crystal & space group & case & functional & remark & surface energy [J/m2] \\
\hline
MgZn$_2$S$_2$Te(100) surface & Imm2, orthorhombic & 10.0 Å thick & PET-OMat-S (machine-learned potential) & - & 0.26 \\
scheelite LuPO$_4$(001) surface & - & 11.0 Å thick & r2SCAN+rVV10 & - & 1.12 \\
Ag$_2$Te$_2$S(010) surface & C2/m, monoclinic & 8.5 Å thick & HSE06 & doubtful: it includes the strain energy of another functional's geometry & 0.23 \\
intermetallic Hf$_5$TaRu$_6$(001) surface & Immm, orthorhombic & 6.8 Å thick & r2SCAN & - & 2.37 \\
LiC$_2$HO$_2$(110) surface & P-1, triclinic & 8.9 Å thick & PBEsol & - & 0.18 \\
Sc$_3$TeSe(010) surface & P2$_1$/m, monoclinic & 3.9 Å thick & LDA & doubtful: it includes the strain energy of another functional's geometry & 1.10 \\
Hf2Zr3Rh3 & Immm & (100) surface, 6.8 Å film & HSEsol & doubtful: it includes the strain energy of another functional's geometry & 2.28 \\
lanthanum platinum zinc silicide (LaPt$_2$ZnSi) & P4/nmm, tetragonal & (100) surface plane, 4.2 Å thick & rev-vdW-DF2 & doubtful: it includes the strain energy of another functional's geometry & 1.31 \\
cubic YSn$_3$(111) surface & - & 8.0 Å thick & PBEsol & - & 0.51 \\
nickel platinum fluoride (Ni$_2$PtF$_8$) & C2/m, monoclinic & (001) surface plane, 12.5 Å thick & r2SCAN+rVV10 & not the ground state & 0.37 \\
intermetallic MgTaIrZn(110) surface & F-43m, cubic & 8.9 Å thick & r2SCAN+SOC & - & 1.86 \\
intermetallic IrRh$_2$NiAl$_4$(10-10) surface & R-3m, rhombohedral & 6.0 Å thick & PBEsol & - & 2.22 \\
intermetallic IrPtSn$_4$(101) surface & P4/mmm, tetragonal & 11.1 Å thick & HSE06 & doubtful: it includes the strain energy of another functional's geometry & 0.72 \\
calcium cadmium oxide (Ca$_2$CdO$_3$) & P-3m1, trigonal & (10-10) surface plane, 11.7 Å thick & r2SCAN & - & 1.98 \\
copper vanadium oxide (CuV$_2$O$_6$) & P-1, triclinic & (110) surface plane, 9.6 Å thick & WC & doubtful: it includes the strain energy of another functional's geometry & 0.75 \\
Ba$_2$Pt$_6$GeAs(11-20) surface & R-3m, rhombohedral & 6.7 Å thick & r2SCAN & - & 0.88 \\
Ba3Sr & C2/m & (100) surface, 15.3 Å film & HSE06 & doubtful: it includes the strain energy of another functional's geometry & 0.29 \\
niobium nitride (Nb$_3$N) & Pnma, orthorhombic & (001) surface plane, 8.1 Å thick & HSE06 & doubtful: it includes the strain energy of another functional's geometry & 2.84 \\
strontium ruthenium germanide (SrRu$_2$Ge$_2$) & I4/mmm, tetragonal & (100) surface plane, 8.6 Å thick & PBEsol & - & 1.76 \\
Cu8P & I4/mmm & (100) surface, 15.1 Å film & HSE06 & doubtful: it includes the strain energy of another functional's geometry & 1.34 \\
SrNiAl2 & Cmcm & (001) surface, 10.7 Å film & PBEsol & - & 1.31 \\
intermetallic MnPt$_2$Zn$_8$(010) surface & Immm, orthorhombic & 10.5 Å thick & PET-OMat-S (machine-learned potential) & not the ground state & 0.81 \\
ordered Mg$_{0.4}$Cd$_{0.4}$Zn$_{0.2}$S(100) surface & Imm2, orthorhombic & 6.0 Å thick & PBEsol & - & 0.56 \\
intermetallic Ti$_2$MnIn(110) surface & P4/mmm, tetragonal & 4.3 Å thick & r2SCAN+rVV10 & - & 2.00 \\
InGa$_3$BP$_5$(11-20) surface & R3m, rhombohedral & 5.7 Å thick & r2SCAN+SOC & doubtful: it includes the strain energy of another functional's geometry & 0.66 \\
YPd2Sn & P63/mmc & (10-10) surface, 11.8 Å film & r2SCAN+SOC & - & 1.51 \\
IrPt2 & P-3m1 & (10-10) surface, 21.5 Å film & PBEsol & - & 2.29 \\
lanthanum tungsten nitride (La$_2$WN$_4$) & Fddd, orthorhombic & (001) surface plane, 6.6 Å thick & BEEF-vdW & doubtful: it includes the strain energy of another functional's geometry & 0.98 \\
LaTaN$_2$O(010) surface & Pmc2$_1$, orthorhombic & 11.3 Å thick & r2SCAN & - & 1.71 \\
Sc$_4$C$_2$SbTe(11-20) surface & P-6m2, hexagonal & 5.2 Å thick & PET-MAD-S 1.6 (machine-learned potential) & - & 1.37 \\
intermetallic Ta$_6$Ru$_7$(10-11) surface & R-3m, rhombohedral & 8.7 Å thick & PET-MAD-S 1.6 (machine-learned potential) & - & 2.91 \\
YRhPO & P4/nmm & (100) surface, 7.8 Å film & LDA & doubtful: it includes the strain energy of another functional's geometry & 1.45 \\